DFT results

[Boltzmann equation in PET-MAD, on a structure that the potential relaxed and DFT didn't] Tl₂BeGeTe₄ in I4̄2m, No. 121, temperature: 300: mean width of the phonons, as a share of their frequency, at 300 K by the Boltzmann equation in a learned potential = 22.62 %
[Boltzmann equation in PET-OMat, on a structure that the potential relaxed and DFT didn't] Y3In in P63/mmc, temperature: 300: mean width of the phonons, as a share of their frequency, at 300 K by the Boltzmann equation in a learned potential = 4.29 %, share of the lattice thermal conductivity that is tunnelling between modes at 300 K by the Boltzmann equation in a learned potential = 12.87 %, share of the heat-carrying phonons' scattering that is by four-phonon collisions at 300 K by the Boltzmann equation in a learned potential = 9.8 %, free path beyond which half of the heat is carried at 300 K by the Boltzmann equation in a learned potential = 5.0 nm